Calculations on TiMoGe2Si2 in F222 with DFT-PBEsol yield a computed energy gap of 0.00 eV. With PBEsol+SOC, we obtain for monoclinic LiFeBr2I2 in C2 (-1.5% biaxial strain in the (001) plane) a computed energy gap of 0.74 eV. Calculations on cubic Laves phase EuRh2 with PBEsol+U yield a computed energy gap of 0.00 eV. Calculations on NiAu6Al in P4/mmm with DFT-PBEsol yield a computed energy gap of 0.00 eV.